a collision-limit estimate on ωB97M(2)//PBE0-D3(BJ) gives the gas-phase reaction Si(allyl)(NMe2)3 → Si(NMe2)3 + allyl (remark: not checked against measurements) a log10 of an upper bound on the high-pressure rate constant in s⁻¹ (200 °C) of -15.9, a log10 of an upper bound on the high-pressure rate constant in s⁻¹ (300 °C) of -9.7 and a log10 of an upper bound on the high-pressure rate constant in s⁻¹ (400 °C) of -5.2.
a collision-limit estimate on CCSD(T)//PBE0-D3(BJ) predicts that the gas-phase reaction Hf(NEt2)(OMe)3 → Hf(NEt2)(OMe)2 + OMe (remark: not checked against measurements) has a log10 of an upper bound on the high-pressure rate constant in s⁻¹ (200 °C) of -36.0, a log10 of an upper bound on the high-pressure rate constant in s⁻¹ (300 °C) of -26.3 and a log10 of an upper bound on the high-pressure rate constant in s⁻¹ (400 °C) of -19.5.
a collision-limit estimate on ωB97M(2)//PBE0-D3(BJ) gives the gas-phase reaction AlCl2(NEt2) → AlCl(NEt2) + Cl (remark: not checked against measurements) a log10 of an upper bound on the high-pressure rate constant in s⁻¹ (200 °C) of -37.3, a log10 of an upper bound on the high-pressure rate constant in s⁻¹ (300 °C) of -27.8 and a log10 of an upper bound on the high-pressure rate constant in s⁻¹ (400 °C) of -21.1.
a collision-limit estimate on PBE0-D3(BJ) gives the gas-phase reaction AlBr3(OMe2) → AlBr3 + Me2O (remark: not checked against measurements) a log10 of an upper bound on the high-pressure rate constant in s⁻¹ (200 °C) of 4.2, a log10 of an upper bound on the high-pressure rate constant in s⁻¹ (300 °C) of 6.6 and a log10 of an upper bound on the high-pressure rate constant in s⁻¹ (400 °C) of 8.3.
a collision-limit estimate on PBE0-D3(BJ) gives the gas-phase reaction Mg(iPr)Cl → MgCl + iPr (remark: not checked against measurements) a log10 of an upper bound on the high-pressure rate constant in s⁻¹ (200 °C) of -3.2, a log10 of an upper bound on the high-pressure rate constant in s⁻¹ (300 °C) of 0.6 and a log10 of an upper bound on the high-pressure rate constant in s⁻¹ (400 °C) of 3.2.
a collision-limit estimate on PBE0-D3(BJ) predicts that the gas-phase reaction HfF4(NH3) → HfF4 + NH3 (remark: not checked against measurements) has a log10 of an upper bound on the high-pressure rate constant in s⁻¹ (200 °C) of 6.2, a log10 of an upper bound on the high-pressure rate constant in s⁻¹ (300 °C) of 8.0 and a log10 of an upper bound on the high-pressure rate constant in s⁻¹ (400 °C) of 9.3.
a collision-limit estimate on CCSD(T)//PBE0-D3(BJ) predicts that the gas-phase reaction Zn(SH)2 → Zn(SH) + SH (remark: not checked against measurements) has a log10 of an upper bound on the high-pressure rate constant in s⁻¹ (200 °C) of -21.8, a log10 of an upper bound on the high-pressure rate constant in s⁻¹ (300 °C) of -14.9 and a log10 of an upper bound on the high-pressure rate constant in s⁻¹ (400 °C) of -10.1.
a collision-limit estimate on PBE0-D3(BJ) predicts that the gas-phase reaction Sn(NMe2)3(OiPr) → Sn(NMe2)2(OiPr) + NMe2 (remark: not checked against measurements) has a log10 of an upper bound on the high-pressure rate constant in s⁻¹ (200 °C) of -3.6, a log10 of an upper bound on the high-pressure rate constant in s⁻¹ (300 °C) of 0.6 and a log10 of an upper bound on the high-pressure rate constant in s⁻¹ (400 °C) of 3.5.
a collision-limit estimate on ωB97M(2)//PBE0-D3(BJ) gives the gas-phase reaction SiF3(OH) → SiF2(OH) + F (remark: not checked against measurements) a log10 of an upper bound on the high-pressure rate constant in s⁻¹ (200 °C) of -56.9, a log10 of an upper bound on the high-pressure rate constant in s⁻¹ (300 °C) of -43.9 and a log10 of an upper bound on the high-pressure rate constant in s⁻¹ (400 °C) of -34.7.
a collision-limit estimate on ωB97M(2)//PBE0-D3(BJ) predicts that the gas-phase reaction NH2Cl → NH2 + Cl (remark: not checked against measurements) has a log10 of an upper bound on the high-pressure rate constant in s⁻¹ (200 °C) of -11.8, a log10 of an upper bound on the high-pressure rate constant in s⁻¹ (300 °C) of -6.9 and a log10 of an upper bound on the high-pressure rate constant in s⁻¹ (400 °C) of -3.4.
a collision-limit estimate on ωB97M-V//PBE0-D3(BJ) predicts that the gas-phase reaction TaCl4Br → TaCl3Br + Cl (remark: not checked against measurements) has a log10 of an upper bound on the high-pressure rate constant in s⁻¹ (200 °C) of -19.7, a log10 of an upper bound on the high-pressure rate constant in s⁻¹ (300 °C) of -13.2 and a log10 of an upper bound on the high-pressure rate constant in s⁻¹ (400 °C) of -8.7.
a collision-limit estimate on CCSD(T)//PBE0-D3(BJ) gives the gas-phase reaction [MoCl4]2 → 2 MoCl4 (remark: not checked against measurements; a ground state's spin is unsure; at the collision or kT/h limit) a log10 of an upper bound on the high-pressure rate constant in s⁻¹ (300 °C) of 13.1.